Calculated properties

Q: What does hybrid DFT (HSE06) give for Na3PtO4 (P2/c)?
A: The theoretical least direct gap is 1.25 eV.

Q: What does DFT (r2SCAN) give for LaMgPdGe2 (I-4m2)?
A: The colour CIELAB (L*) is 74, the colour CIELAB (a*) is -1, the colour CIELAB (b*) is -2 and the colour CIELAB (C*) is 2.

Q: What does DFT (r2SCAN) give for YAg5Al2 (Immm, No. 71)?
A: The width of hyperbolic range is 0.00 eV and the mean interband ε2 from 800 to 2500 nm is 37.

Q: What does r2SCAN+rVV10 shifted to the HSE06 gap give for Rb3AuCl2 (I4/mmm, No. 139)?
A: The refractive index at 589 nm (across c) is 1.87 and the refractive index at 589 nm (along c) is 1.81.

Task: estimate the r2SCAN+rVV10 result for AuGaSe2 (C2, No. 5).
Answer: formation energy -0.32 eV/atom

Q: What does DFT (r2SCAN) give for MgGe2 (R-3m, No. 166)?
A: The states at the Fermi level is 0.25 per eV per atom.

Q: What does DFT (r2SCAN) give for tetragonal dimanganese boride (I4/mcm, No. 140)?
A: The states at the Fermi level is 0.30 per eV per atom.

Task: estimate the r2SCAN+U shifted to the HSE06 gap result for ZnFeF5 (P-1, No. 2).
Answer: refractive index at long wavelengths 1.54, electronic permittivity 2.38, refractive index at 589 nm 1.56, birefringence at long wavelengths 0.051, birefringence at 589 nm 0.058 and Abbe number 40